Simulation summary

compound  symmetry  case  theory  remark  isotropic ³¹P hyperfine coupling constant [MHz]  ³¹P dipolar HFC A_dip (A∥ = A_iso + 2A_dip) [MHz]
3C-gallium(III) phosphide  -  Cd–O complex (Cd_Ga–O_P), charge -1, spin 1/2, about C3v symmetry, nucleus: P with 4 Ga at 2.36 to 2.38 Å, 6.08 Å from the atom with the most spin, mean of 6 alike  PBEsol on HSE06 geometries  this charge is never the stable one; probably depends on the cell's size; the isotropic part lacks core polarization; in a test radical the isotropic part was over 25% off the all-electron value  65.3  1.76
cubic indium(III) phosphide  F-43m  N–P complex (N_P–P_In), charge +1, spin 1/2, about C3v symmetry, nucleus: P with 3 P at 2.26 Å, part of the defect, 3.23 Å from the atom with the most spin  DD-PBE0 on HSE06 geometries  this charge is never the stable one; the isotropic part lacks core polarization  427  21.0